Relaxed structures from a DFT study of Y on Mo's site at the 1/2⟨111⟩ 71° mixed dislocation in Mo (Im-3m)

They can include metastable forms and reference structures, such as a clean host or a free molecule. Learned potentials proposed many of the starting structures, and made any amorphous part.

The defect in the dipole's cell (Mo608Y), relaxed in PBEsol with the first 426 atoms held:
609
Lattice="37.2058 0 -0.4518 1.2365 31.0146 0.4354 0 0 8.1315" pbc="T T T"
Mo 36.503 13.11 -0.17
Mo 32.739 15.192 -0.154
Mo 25.064 1.937 -0.149
Mo 32.927 1.933 -0.083
Mo 28.993 4.07 -0.117
Mo 36.82 4.25 -0.085
Mo 21.181 4.267 -0.144
Mo 25.13 6.333 -0.12
Mo 32.86 6.316 -0.112
Mo 17.371 6.608 -0.111
Mo 28.992 8.49 -0.117
Mo 36.648 8.634 -0.127
Mo 21.357 8.67 -0.1
Mo 32.789 10.741 -0.128
Mo 25.204 10.775 -0.101
Mo 28.992 12.929 -0.115
Mo 21.506 13.174 -0.055
Mo 25.257 15.262 -0.067
Mo 13.905 9.036 0.001
Mo 17.725 11.089 -0.047
Mo 21.602 17.72 0.013
Mo 25.364 19.785 -0.009
Mo 10.41 11.468 0.111
Mo 25.914 24.302 0.098
Mo 22.092 26.64 0.133
Mo 6.924 9.01 0.228
Mo 2.95 15.581 0.2
Mo 26.207 28.594 0.22
Mo 22.271 30.952 0.219
Mo 3.434 6.584 0.337
Mo 3.089 11.046 0.273
Mo 30.236 26.26 0.323
Mo 30.23 30.675 0.32
Mo 3.693 2.279 0.429
Mo 7.634 4.643 0.438
Mo 34.261 28.602 0.422
Mo 38.205 30.953 0.424
Mo 34.562 24.32 0.545
Mo 11.747 2.535 0.604
Mo 19.779 2.158 0.719
Mo 15.888 4.507 0.737
Mo 11.963 6.821 0.708
Mo 35.222 15.301 0.719
Mo 35.098 19.82 0.652
Mo 31.366 21.813 0.748
Mo 27.685 1.873 0.775
Mo 35.569 2.031 0.842
Mo 31.592 4.093 0.797
Mo 23.794 4.17 0.767
Mo 27.705 6.286 0.785
Mo 35.445 6.386 0.794
Mo 19.969 6.503 0.786
Mo 31.546 8.502 0.784
Mo 23.896 8.584 0.795
Mo 16.336 8.886 0.841
Mo 27.727 10.72 0.792
Mo 35.31 10.815 0.764
Mo 20.198 10.967 0.831
Mo 31.505 12.939 0.774
Mo 23.987 13.062 0.827
Mo 27.742 15.172 0.808
Mo 31.481 17.376 0.753
Mo 27.792 19.628 0.838
Mo 20.321 15.509 0.894
Mo 24.059 17.587 0.887
Mo 24.305 22.133 0.948
Mo 9.275 9.206 1.041
Mo 12.848 11.391 0.952
Mo 1.182 26.657 0.961
Mo 5.542 11.198 1.137
Mo 1.664 17.777 1.082
Mo 28.678 24.198 1.081
Mo 24.753 26.512 1.052
Mo 20.862 28.861 1.069
Mo 24.936 30.825 1.146
Mo 6.079 6.699 1.244
Mo 1.978 8.735 1.219
Mo 1.771 13.242 1.159
Mo 28.894 28.484 1.185
Mo 2.253 4.361 1.279
Mo 32.871 30.719 1.268
Mo 2.436 0.066 1.365
Mo 6.379 2.417 1.367
Mo 33.007 26.376 1.351
Mo 36.948 28.74 1.36
Mo 10.405 4.759 1.465
Mo 37.551 19.973 1.516
Mo 37.207 24.435 1.452
Mo 18.37 0.067 1.57
Mo 22.428 2.039 1.639
Mo 14.434 2.425 1.569
Mo 37.691 15.438 1.589
Mo 33.953 17.482 1.607
Mo 33.717 22.009 1.561
Mo 30.302 1.872 1.702
Mo 26.396 4.1 1.68
Mo 34.199 4.157 1.712
Mo 18.549 4.379 1.656
Mo 30.28 6.28 1.691
Mo 22.553 6.41 1.687
Mo 14.726 6.717 1.691
Mo 26.442 8.519 1.693
Mo 34.1 8.553 1.686
Mo 18.83 8.77 1.719
Mo 30.258 10.707 1.687
Mo 22.694 10.862 1.719
Mo 26.483 12.975 1.71
Mo 34.012 13.005 1.66
Mo 30.241 15.144 1.683
Mo 30.231 19.551 1.678
Mo 15.277 11.234 1.798
Mo 19.039 13.299 1.776
Mo 22.786 15.382 1.77
Mo 26.517 17.452 1.752
Mo 22.916 19.93 1.836
Mo 26.736 21.983 1.788
Mo 11.562 9.219 1.891
Mo 23.269 24.411 1.9
Mo 7.973 11.368 1.982
Mo 4.231 13.387 2.03
Mo 27.464 26.366 2.005
Mo 23.527 28.731 1.992
Mo 0.83 6.478 2.149
Mo 4.482 8.855 2.097
Mo 0.609 10.919 2.105
Mo 27.591 30.718 2.084
Mo 1.02 2.149 2.216
Mo 4.919 4.491 2.198
Mo 8.834 6.815 2.218
Mo 31.571 28.487 2.169
Mo 35.532 30.827 2.206
Mo 9.07 2.532 2.331
Mo 31.807 24.203 2.282
Mo 35.722 26.528 2.302
Mo 36.159 22.164 2.403
Mo 17.114 2.289 2.507
Mo 13.177 4.653 2.495
Mo 36.503 13.11 2.54
Mo 36.41 17.632 2.47
Mo 32.668 19.651 2.517
Mo 25.064 1.937 2.562
Mo 32.927 1.933 2.628
Mo 28.993 4.07 2.593
Mo 36.82 4.25 2.625
Mo 21.181 4.267 2.567
Mo 25.13 6.333 2.59
Mo 32.86 6.316 2.599
Mo 17.371 6.608 2.6
Mo 28.992 8.49 2.594
Mo 36.648 8.634 2.584
Mo 21.357 8.67 2.61
Mo 32.789 10.741 2.583
Mo 25.204 10.775 2.61
Mo 28.992 12.929 2.596
Mo 32.739 15.192 2.556
Mo 25.257 15.262 2.644
Mo 28.991 17.365 2.607
Mo 29.079 21.8 2.609
Mo 13.905 9.036 2.712
Mo 17.725 11.089 2.663
Mo 21.506 13.174 2.656
Mo 21.602 17.72 2.723
Mo 25.364 19.785 2.702
Mo 2.414 28.87 2.735
Mo 10.41 11.467 2.822
Mo 25.915 24.302 2.808
Mo 22.092 26.64 2.843
Mo 6.924 9.01 2.939
Mo 2.95 15.581 2.911
Mo 26.207 28.594 2.931
Mo 22.271 30.952 2.93
Mo 3.434 6.584 3.047
Mo 3.089 11.046 2.983
Mo 30.236 26.26 3.034
Mo 30.23 30.675 3.031
Mo 3.693 2.279 3.139
Mo 7.634 4.643 3.148
Mo 34.261 28.602 3.132
Mo 38.205 30.953 3.135
Mo 11.747 2.535 3.315
Mo 34.562 24.32 3.256
Mo 19.779 2.158 3.43
Mo 15.888 4.507 3.448
Mo 11.963 6.821 3.419
Mo 35.222 15.301 3.429
Mo 35.098 19.82 3.363
Mo 27.685 1.873 3.485
Mo 31.592 4.093 3.508
Mo 23.794 4.17 3.477
Mo 27.705 6.286 3.495
Mo 35.445 6.386 3.505
Mo 19.969 6.503 3.497
Mo 31.546 8.502 3.495
Mo 23.896 8.584 3.505
Mo 27.727 10.72 3.502
Mo 35.31 10.815 3.475
Mo 20.198 10.967 3.542
Mo 31.505 12.939 3.485
Mo 23.987 13.062 3.537
Mo 27.742 15.172 3.518
Mo 31.481 17.376 3.464
Mo 27.792 19.628 3.548
Mo 31.366 21.813 3.458
Mo 35.569 2.031 3.553
Mo 16.336 8.886 3.552
Mo 20.321 15.509 3.605
Mo 24.059 17.587 3.598
Mo 12.848 11.391 3.662
Mo 24.305 22.133 3.658
Mo 1.182 26.657 3.671
Mo 9.274 9.205 3.752
Mo 5.542 11.198 3.848
Mo 1.664 17.777 3.792
Mo 28.677 24.197 3.791
Mo 24.753 26.512 3.762
Mo 20.862 28.861 3.78
Mo 1.978 8.735 3.929
Mo 1.771 13.242 3.869
Mo 28.894 28.484 3.895
Mo 24.936 30.825 3.857
Mo 2.253 4.361 3.99
Mo 6.079 6.699 3.954
Mo 32.871 30.719 3.978
Mo 2.436 0.066 4.075
Mo 6.379 2.417 4.078
Mo 33.007 26.376 4.062
Mo 36.948 28.74 4.071
Mo 10.405 4.759 4.176
Mo 37.551 19.973 4.227
Mo 37.207 24.435 4.163
Mo 18.37 0.067 4.28
Mo 22.428 2.039 4.349
Mo 14.434 2.425 4.279
Mo 37.691 15.438 4.299
Mo 33.953 17.482 4.318
Mo 33.717 22.009 4.271
Mo 30.302 1.872 4.413
Mo 26.396 4.1 4.39
Mo 34.199 4.157 4.423
Mo 18.549 4.379 4.367
Mo 30.28 6.28 4.402
Mo 22.553 6.41 4.398
Mo 14.726 6.717 4.402
Mo 26.442 8.519 4.404
Mo 34.1 8.553 4.396
Mo 18.83 8.77 4.429
Mo 30.258 10.707 4.397
Mo 22.694 10.862 4.429
Mo 26.483 12.975 4.42
Mo 34.012 13.005 4.37
Mo 30.241 15.144 4.393
Mo 30.231 19.551 4.388
Mo 15.277 11.234 4.509
Mo 19.039 13.299 4.487
Mo 22.786 15.382 4.48
Mo 26.517 17.452 4.462
Mo 22.916 19.93 4.547
Mo 26.736 21.983 4.498
Mo 11.562 9.219 4.602
Mo 23.269 24.411 4.61
Mo 7.973 11.368 4.693
Mo 4.231 13.387 4.741
Mo 27.464 26.366 4.715
Mo 23.527 28.731 4.703
Mo 4.482 8.855 4.808
Mo 0.609 10.919 4.816
Mo 27.591 30.718 4.794
Mo 1.02 2.149 4.926
Mo 4.919 4.491 4.909
Mo 0.83 6.478 4.86
Mo 8.834 6.815 4.928
Mo 31.571 28.487 4.879
Mo 35.532 30.827 4.917
Mo 9.07 2.532 5.041
Mo 31.806 24.204 4.992
Mo 35.722 26.528 5.012
Mo 36.159 22.164 5.113
Mo 17.114 2.289 5.218
Mo 13.177 4.653 5.205
Mo 36.41 17.632 5.18
Mo 32.668 19.651 5.228
Mo 25.064 1.937 5.272
Mo 32.927 1.933 5.338
Mo 28.993 4.07 5.304
Mo 36.82 4.25 5.336
Mo 21.181 4.267 5.277
Mo 25.13 6.333 5.301
Mo 32.86 6.316 5.309
Mo 17.371 6.608 5.31
Mo 28.992 8.49 5.304
Mo 36.648 8.634 5.294
Mo 21.357 8.67 5.321
Mo 32.788 10.741 5.293
Mo 25.204 10.775 5.32
Mo 28.992 12.929 5.307
Mo 36.503 13.11 5.251
Mo 32.739 15.192 5.267
Mo 28.991 17.365 5.318
Mo 29.079 21.8 5.319
Mo 13.905 9.036 5.422
Mo 17.725 11.089 5.374
Mo 21.506 13.174 5.366
Mo 25.257 15.262 5.354
Mo 21.602 17.721 5.434
Mo 25.364 19.785 5.412
Mo 2.414 28.87 5.445
Mo 10.41 11.467 5.532
Mo 25.914 24.302 5.519
Mo 6.924 9.01 5.649
Mo 2.95 15.581 5.621
Mo 22.092 26.64 5.554
Mo 26.207 28.594 5.641
Mo 22.271 30.952 5.64
Mo 3.089 11.046 5.694
Mo 30.235 26.26 5.744
Mo 30.23 30.675 5.741
Mo 3.693 2.279 5.85
Mo 3.434 6.584 5.758
Mo 34.261 28.602 5.843
Mo 38.205 30.953 5.845
Mo 7.634 4.642 5.859
Mo 11.747 2.535 6.025
Mo 34.561 24.32 5.966
Mo 19.779 2.158 6.14
Mo 11.963 6.821 6.129
Mo 35.222 15.301 6.14
Mo 35.098 19.82 6.073
Mo 27.685 1.873 6.196
Mo 31.592 4.093 6.218
Mo 23.794 4.17 6.188
Mo 15.888 4.507 6.158
Mo 27.705 6.286 6.206
Mo 35.445 6.386 6.215
Mo 19.969 6.503 6.207
Mo 31.546 8.502 6.205
Mo 23.896 8.584 6.216
Mo 27.727 10.72 6.213
Mo 35.31 10.815 6.185
Mo 31.505 12.939 6.195
Mo 23.987 13.062 6.248
Mo 27.742 15.172 6.229
Mo 31.481 17.376 6.174
Mo 31.366 21.813 6.169
Mo 35.569 2.031 6.263
Mo 16.336 8.886 6.262
Mo 20.198 10.967 6.252
Mo 20.321 15.509 6.315
Mo 24.059 17.587 6.308
Mo 27.792 19.628 6.259
Mo 12.848 11.39 6.373
Mo 24.305 22.133 6.369
Mo 1.182 26.657 6.382
Mo 9.274 9.206 6.463
Mo 1.664 17.777 6.503
Mo 28.677 24.197 6.502
Mo 24.753 26.512 6.473
Mo 20.862 28.861 6.49
Mo 1.978 8.735 6.64
Mo 5.542 11.198 6.558
Mo 1.771 13.242 6.58
Mo 28.894 28.484 6.606
Mo 24.936 30.826 6.567
Mo 2.253 4.361 6.7
Mo 6.079 6.699 6.665
Mo 32.871 30.719 6.689
Mo 2.436 0.066 6.786
Mo 6.379 2.417 6.789
Mo 33.007 26.376 6.772
Mo 36.948 28.74 6.781
Mo 10.405 4.758 6.887
Mo 37.551 19.973 6.937
Mo 37.207 24.435 6.873
Mo 18.37 0.067 6.991
Mo 14.434 2.425 6.99
Mo 37.691 15.438 7.009
Mo 33.953 17.482 7.028
Mo 33.717 22.009 6.981
Mo 30.302 1.872 7.124
Mo 22.428 2.039 7.06
Mo 26.396 4.1 7.101
Mo 34.199 4.157 7.134
Mo 18.549 4.379 7.078
Mo 30.28 6.28 7.113
Mo 22.553 6.41 7.109
Mo 14.726 6.717 7.113
Mo 26.442 8.519 7.115
Mo 34.1 8.553 7.107
Mo 18.83 8.77 7.14
Mo 30.258 10.707 7.108
Mo 22.694 10.862 7.14
Mo 26.483 12.975 7.131
Mo 34.012 13.005 7.081
Mo 30.241 15.144 7.104
Mo 30.231 19.551 7.098
Mo 15.277 11.234 7.22
Mo 19.039 13.299 7.198
Mo 22.786 15.382 7.191
Mo 26.517 17.452 7.172
Mo 26.736 21.983 7.208
Mo 11.562 9.219 7.313
Mo 22.916 19.93 7.257
Mo 23.269 24.411 7.32
Mo 7.973 11.368 7.404
Mo 27.464 26.366 7.425
Mo 23.527 28.731 7.413
Mo 4.482 8.855 7.519
Mo 0.609 10.919 7.527
Mo 4.231 13.387 7.452
Mo 27.591 30.718 7.504
Mo 1.02 2.149 7.637
Mo 4.919 4.491 7.62
Mo 0.83 6.478 7.571
Mo 8.834 6.815 7.639
Mo 31.571 28.487 7.589
Mo 35.532 30.827 7.627
Mo 31.807 24.204 7.702
Mo 35.722 26.528 7.722
Mo 9.07 2.532 7.752
Mo 36.159 22.164 7.823
Mo 17.114 2.289 7.929
Mo 13.177 4.653 7.916
Mo 36.41 17.632 7.89
Mo 32.668 19.651 7.938
Mo 28.991 17.365 8.028
Mo 29.078 21.8 8.029
Mo 2.414 28.87 8.156
Mo 14.125 13.563 0.038
Mo 17.858 15.634 0.019
Mo 10.398 15.865 0.105
Mo 21.813 22.248 0.07
Mo 6.687 13.534 0.182
Mo 7.768 0.303 0.521
Mo 15.708 0.197 0.644
Mo 16.583 13.429 0.902
Mo 5.069 28.99 0.946
Mo 9.159 13.639 1.036
Mo 12.899 15.84 0.982
Mo 16.659 17.952 0.963
Mo 9.128 18.063 1.007
Mo 20.447 20.051 0.958
Mo 5.327 20.201 1.026
Mo 12.948 20.233 0.971
Mo 1.453 22.283 1.023
Mo 16.765 22.433 0.985
Mo 9.02 22.513 0.979
Mo 20.676 24.516 1.002
Mo 5.191 24.634 0.995
Mo 12.977 24.799 0.978
Mo 9.038 26.943 0.982
Mo 16.852 26.852 1.023
Mo 12.957 29.151 1.015
Mo 5.417 15.715 1.07
Mo 10.411 0.348 1.469
Mo 19.139 17.841 1.843
Mo 11.65 13.649 1.893
Mo 7.901 15.823 1.944
Mo 15.386 15.754 1.854
Mo 11.65 18.072 1.903
Mo 15.451 20.234 1.889
Mo 7.839 20.268 1.917
Mo 19.287 22.348 1.89
Mo 3.991 22.384 1.914
Y 11.65 22.534 1.906
Mo 7.765 24.711 1.9
Mo 15.527 24.693 1.909
Mo 3.816 26.77 1.873
Mo 19.465 26.754 1.932
Mo 11.648 26.965 1.906
Mo 7.712 29.089 1.873
Mo 15.58 29.085 1.936
Mo 4.135 17.905 1.959
Mo 5.106 0.196 2.292
Mo 13.052 0.305 2.416
Mo 14.125 13.563 2.748
Mo 17.857 15.634 2.729
Mo 10.399 15.868 2.816
Mo 6.626 18.01 2.839
Mo 14.168 18.025 2.797
Mo 2.823 20.099 2.846
Mo 10.351 20.247 2.839
Mo 17.953 20.154 2.779
Mo 21.815 22.249 2.78
Mo 6.522 22.464 2.822
Mo 14.275 22.495 2.831
Mo 2.601 24.541 2.802
Mo 18.094 24.611 2.811
Mo 10.319 24.804 2.833
Mo 6.437 26.865 2.785
Mo 14.256 26.935 2.829
Mo 10.338 29.152 2.795
Mo 6.687 13.533 2.892
Mo 18.216 28.982 2.86
Mo 7.769 0.304 3.231
Mo 15.707 0.195 3.354
Mo 16.583 13.43 3.612
Mo 9.159 13.638 3.746
Mo 12.901 15.837 3.693
Mo 16.661 17.949 3.673
Mo 9.136 18.079 3.72
Mo 20.447 20.05 3.667
Mo 5.323 20.2 3.737
Mo 12.929 20.269 3.726
Mo 1.455 22.283 3.733
Mo 16.747 22.435 3.698
Mo 9.062 22.516 3.736
Mo 20.676 24.516 3.712
Mo 5.187 24.634 3.706
Mo 12.954 24.762 3.737
Mo 9.048 26.928 3.696
Mo 16.854 26.855 3.734
Mo 5.068 28.99 3.656
Mo 12.958 29.154 3.726
Mo 5.417 15.715 3.78
Mo 10.41 0.347 4.179
Mo 11.65 13.65 4.604
Mo 15.388 15.749 4.567
Mo 19.138 17.843 4.555
Mo 11.656 18.07 4.62
Mo 15.45 20.227 4.605
Mo 7.834 20.272 4.634
Mo 19.296 22.348 4.599
Mo 3.985 22.384 4.627
Mo 7.76 24.706 4.617
Mo 15.526 24.699 4.627
Mo 3.818 26.77 4.585
Mo 19.464 26.753 4.643
Mo 11.654 26.967 4.623
Mo 7.707 29.096 4.582
Mo 15.582 29.089 4.649
Mo 7.898 15.816 4.654
Mo 4.136 17.906 4.67
Mo 11.649 22.529 4.692
Mo 5.108 0.194 5.002
Mo 13.052 0.306 5.126
Mo 17.859 15.633 5.439
Mo 14.125 13.561 5.458
Mo 10.396 15.867 5.523
Mo 6.627 18.007 5.547
Mo 14.165 18.031 5.506
Mo 17.956 20.156 5.487
Mo 10.373 20.292 5.524
Mo 21.813 22.248 5.49
Mo 6.528 22.464 5.531
Mo 14.222 22.498 5.516
Mo 2.599 24.542 5.512
Mo 18.096 24.608 5.519
Mo 10.348 24.758 5.519
Mo 6.437 26.869 5.493
Mo 14.252 26.931 5.537
Mo 10.335 29.153 5.503
Mo 6.687 13.534 5.603
Mo 2.821 20.097 5.556
Mo 18.218 28.983 5.57
Mo 7.768 0.305 5.942
Mo 15.707 0.195 6.065
Mo 16.583 13.43 6.324
Mo 12.902 15.839 6.406
Mo 16.657 17.95 6.387
Mo 9.131 18.067 6.43
Mo 20.448 20.049 6.379
Mo 5.324 20.204 6.449
Mo 12.925 20.279 6.417
Mo 1.455 22.283 6.444
Mo 16.759 22.434 6.408
Mo 9.073 22.516 6.425
Mo 20.678 24.517 6.424
Mo 5.189 24.632 6.419
Mo 12.948 24.752 6.425
Mo 9.042 26.938 6.406
Mo 16.851 26.856 6.447
Mo 5.067 28.99 6.368
Mo 12.96 29.152 6.438
Mo 9.159 13.637 6.458
Mo 5.415 15.713 6.492
Mo 10.411 0.347 6.889
Mo 11.65 13.65 7.313
Mo 15.389 15.747 7.277
Mo 19.137 17.842 7.264
Mo 11.644 18.07 7.317
Mo 15.456 20.237 7.303
Mo 7.84 20.262 7.332
Mo 19.292 22.348 7.309
Mo 3.982 22.384 7.337
Mo 11.649 22.529 7.251
Mo 7.766 24.716 7.314
Mo 15.532 24.689 7.324
Mo 3.817 26.769 7.294
Mo 11.642 26.968 7.32
Mo 7.709 29.093 7.291
Mo 7.899 15.819 7.363
Mo 4.136 17.906 7.379
Mo 19.463 26.753 7.353
Mo 15.584 29.092 7.358
Mo 5.108 0.194 7.714
Mo 13.051 0.306 7.838
Mo 14.159 18.043 8.216
Mo 17.956 20.153 8.2
Mo 10.37 20.282 8.214
Mo 6.54 22.465 8.241
Mo 14.232 22.498 8.206
Mo 2.601 24.541 8.224
Mo 18.097 24.611 8.232
Mo 10.343 24.768 8.207
Mo 6.435 26.868 8.206
Mo 14.246 26.921 8.247
Mo 10.337 29.155 8.216
Mo 6.624 18.007 8.26
Mo 2.822 20.098 8.268
Mo 18.217 28.983 8.282
